Phosphorus replacing arsenic (PAs) in As2 Mn3 O2 Sr2 (C2/m, monoclinic) (1/8 substitution) was studied in PBEsol, where its average DOS within approximately ±0.4 eV of the Fermi level equals 0.512 states/eV per atom, its spin polarisation in the vicinity of the Fermi level equals -27.21 %, its cell spin magnetic moment equals 28.02 Bohr magnetons and its maximum local spin moment equals 3.269 Bohr magnetons.

GaSn7Si6Ge10 (P1) (far pair) was studied in SCAN (remark: doubtful), where its average DOS within approximately ±0.4 eV of the Fermi level equals 0.112 states/eV per atom.

Within HSE06, germanium replacing bismuth (GeBi) in Bi1 Pd5 Se1 (P4/mmm, tetragonal) (1/4 substitution) is found to have an average DOS within approximately ±0.4 eV of the Fermi level of 0.435 states/eV per atom.

Within HSE06, Al3 Cu7 Ru2 (P3m1, trigonal) is found to have an average DOS within approximately ±0.4 eV of the Fermi level of 0.310 states/eV per atom.

Neutral hydrogen at an interstitial site (H_{i}) in Ac1 Ge1 Mo1 O6 (P312, trigonal) (supercell size: 27 atoms) was studied in TM, where its average DOS within approximately ±0.4 eV of the Fermi level equals 0.209 states/eV per atom, its spin polarisation in the vicinity of the Fermi level equals 76.94 %, its cell spin magnetic moment equals 4 Bohr magnetons and its maximum local spin moment equals 1.242 Bohr magnetons.

Copper replacing magnesium (CuMg) in Mg2 Pt3 Si1 (R-3m, rhombohedral) (1/8 substitution) was studied in v2-sregTM, where its average DOS within approximately ±0.4 eV of the Fermi level equals 0.252 states/eV per atom.

Within r2SCAN, a neutral native carbon interstitial (C_{i}) in C1 Ce1 Cr2 Si2 (P4/mmm, tetragonal) (supercell size: 24 atoms) (remark: doubtful: the cells may be in different spin or electronic states, so their differences needn't come from the stated change) is found to have an average DOS within approximately ±0.4 eV of the Fermi level of 0.802 states/eV per atom.

Indium replacing tin (InSn) in Cu2 Sn1 (P4/nmm, tetragonal) (1/8 substitution) was studied in WC, where its average DOS within approximately ±0.4 eV of the Fermi level equals 0.322 states/eV per atom.

A neutral vacant oxygen site (VO) (4-fold site) in Ag1 Bi2 O6 Pt1 (R3, rhombohedral) (supercell size: 30 atoms) was studied in r2SCAN, where its average DOS within approximately ±0.4 eV of the Fermi level equals 0.321 states/eV per atom.

Co1 Ge1 Hf1 (P-62c, hexagonal) was studied in LDA, where its average DOS within approximately ±0.4 eV of the Fermi level equals 0.452 states/eV per atom.

Within HSE06, a neutral vacant palladium site (VPd) (site 1 of 2) in Pd3 Ti1 (I4/mmm, tetragonal) (supercell size: 32 atoms) is found to have an average DOS within approximately ±0.4 eV of the Fermi level of 0.370 states/eV per atom.

Au1 Ba2 Sb1 (P4/mmm, tetragonal) was studied in optB88-vdW, where its average DOS within approximately ±0.4 eV of the Fermi level equals 0.384 states/eV per atom.

Within BEEF-vdW, neutral hydrogen at an interstitial site (H_{i}) in Ge1 Si5 Ti2 V8 (P1, triclinic) (supercell size: 32 atoms) is found to have an average DOS within approximately ±0.4 eV of the Fermi level of 0.783 states/eV per atom.

Within HISS, a neutral barium-on-strontium antisite defect (BaSr) in Ba1 Pt1 Sr1 Zn1 (R3m, rhombohedral) (supercell size: 28 atoms) is found to have an average DOS within approximately ±0.4 eV of the Fermi level of 0.590 states/eV per atom.

Within PBEsol, germanium replacing antimony (GeSb) in Ru1 Sb1 Zr1 (F-43m, cubic) (1/8 substitution) is found to have an average DOS within approximately ±0.4 eV of the Fermi level of 1.119 states/eV per atom.

A neutral Pt vacancy (7-fold site) in La3Pt7Ag2 (C2/m) (36-atom cell) was studied in SOGGA, where its average DOS within approximately ±0.4 eV of the Fermi level equals 0.561 states/eV per atom.

Within r2SCAN, antimony replacing tin (SbSn) (site 1 of 2) in Cd1 Sn3 Te4 (P4/mmm, tetragonal) (1/12 substitution) (remark: doubtful) is found to have an average DOS within approximately ±0.4 eV of the Fermi level of 0.203 states/eV per atom.

A neutral magnesium-on-platinum antisite defect (MgPt) (site 3 of 5) in Ge1 Mg3 Pt12 (P4/mmm, tetragonal) (supercell size: 32 atoms) was studied in r2SCAN+D3(BJ)-ATM, where its average DOS within approximately ±0.4 eV of the Fermi level equals 0.602 states/eV per atom.

Nitrogen replacing sulfur (N_{S}) (site 4 of 4) in S8 Ta1 V2 W1 (P-6m2, hexagonal) (1/24 substitution) was studied in rVV10, where its average DOS within approximately ±0.4 eV of the Fermi level equals 0.425 states/eV per atom, its spin polarisation in the vicinity of the Fermi level equals -20.66 %, its cell spin magnetic moment equals 5.676 Bohr magnetons and its maximum local spin moment equals 0.856 Bohr magnetons.

Within HSEsol, zinc replacing platinum (ZnPt) in Pd1 Pt2 Ti2 (P4/mbm, tetragonal) (1/12 substitution) is found to have an average DOS within approximately ±0.4 eV of the Fermi level of 0.368 states/eV per atom.

Within PBEsol, Ca1 Ge1 Pd2 Si1 (I4mm, tetragonal) is found to have an average DOS within approximately ±0.4 eV of the Fermi level of 0.516 states/eV per atom.

Within PBEsol, In substituting for Fe (next to 4 Fe and 4 Ge) in Fe3Ge (Fm-3m) (8.33% In) is found to have an average DOS within approximately ±0.4 eV of the Fermi level of 0.797 states/eV per atom, a spin polarisation in the vicinity of the Fermi level of -11.77 %, a cell spin magnetic moment of 20.89 Bohr magnetons and a maximum local spin moment of 2.478 Bohr magnetons.

A neutral Y interstitial in Chevrel-phase YMo6S8 (R-3) (30-atom cell) was studied in PBEsol (remark: doubtful: the average over energy may be far from the value at the Fermi level itself, and can even change the other way), where its average DOS within approximately ±0.4 eV of the Fermi level equals 0.208 states/eV per atom.

A neutral vacant silver site (VAg) (next to 9 Ag and 3 Cu) in Ag3 Cu2 (R-3m, rhombohedral) (supercell size: 35 atoms) was studied in LDA, where its average DOS within approximately ±0.4 eV of the Fermi level equals 0.288 states/eV per atom.